Calculations on CsRbOsO4 [I-4, no. 82] with r2SCAN yield a volume per atom of 27 Å³/atom.